Computed values

CaWO4 [I41/amd], (100) surface, 3.7 Å film
functional: TASK
ionization energy: 7.74 eV

orthorhombic CoEuO₃, (100) surface, slab thickness = 10.6 Å
functional: HSE
remark: doubtful
ionization energy: 6.86 eV

tetragonal NiCs₂Br₅ [I4mm], (100) surface, slab thickness = 11.3 Å
functional: GGA-PBEsol
ionization energy: 5.80 eV

rhombohedral TlKI₂ [R3̄m], (112̄0) surface, slab thickness = 9.8 Å
functional: GGA-PBEsol
ionization energy: 5.21 eV

germanium ditelluride, (001) slab, thickness ~12 Å, S replacing the outermost Te atoms
functional: optB86b-vdW
ionization energy: 5.23 eV

Pb2SnSSe2 [Imm2], (100) surface, 8.5 Å film
functional: HSE
ionization energy: 4.78 eV

tetragonal sodium chromate(VI) [I4̄2m], (100) surface, slab thickness = 11.0 Å
functional: optPBE-vdW
ionization energy: 6.77 eV

half-Heusler RuVSb, (110) surface, slab thickness = 10.6 Å
functional: GGA-PBEsol
ionization energy: 4.37 eV

BaSrCdAs2 [Cmc21], (110) surface, 8.7 Å film
functional: HSE
ionization energy: 3.16 eV

rhombohedral GaScN₂ [R3̄m], (101̄0) surface, slab thickness = 3.6 Å
functional: r²SCAN
ionization energy: 4.42 eV

rhombohedral ditin trioxide [R3̄], 2D sheet, number of layers: 1
functional: rVV10
ionization energy: 5.66 eV

tetragonal Al₂BaTe₄ [P4/nbm], (100) surface, slab thickness = 4.2 Å
functional: GGA-PBEsol
ionization energy: 5.28 eV

cubic VCsCl₆ [F4̄3m], (110) surface, slab thickness = 14.2 Å
functional: GGA-PBEsol
ionization energy: 7.08 eV

Cd2Zn3S5 [C2], (100) surface, 4.4 Å film
functional: r²SCAN
ionization energy: 6.39 eV

16H polytype of cadmium diiodide [P6₃mc], 2D sheet, 2L
functional: HSE12s
ionization energy: 7.07 eV

tetragonal HgAg₂GeSe₄ [I4̄2m], (100) surface, slab thickness = 14.7 Å
functional: HISS+SOC
ionization energy: 6.70 eV